When RbBa2TaO5 in Immm is calculated with HSE03, the calculated smallest direct gap is 4.590 eV.
We ran HSE12s on a (110)-oriented surface of ordered Mg2In2.5Ga0.5 in P4/mmm, #123 (9.1 Å slab) and found that its calculated band gap is 0.00 eV.
When ZrPt6Zn5 in Cmmm is calculated with HISS, the calculated band gap is 0.00 eV.
We ran MS-B86bl on Mn at the Cu position in Ru2NiCu in P4/mmm, #123 (substituted fraction x = 1/9) and found that its density of states within about 0.4 eV of the Fermi level is 1.142 states/eV per atom, its spin polarisation near the Fermi level is 1.82 % and its largest spin moment on one atom is 3.163 μB.
We ran HSE on a (110)-oriented surface of Hf2TiNi in P4/mmm, #123 (11.0 Å slab) and found that its density of states within about 0.2 eV of the Fermi level is 0.829 states/eV per atom.
When the (10-10) surface of LaRuZn in P-62m (6.0 Å film) is calculated with PET-MAD-S 1.6 (machine-learned potential), the surface energy is 1.11 J/m².
When Ag4Cu3 in R-3m, #166 is calculated with TM, the density of states within about 0.4 eV of the Fermi level is 0.285 states/eV per atom.
When the (100) surface of SrCaHgP2 in Cmc21 (8.5 Å film) is calculated with HSE, the ionization energy is 4.21 eV.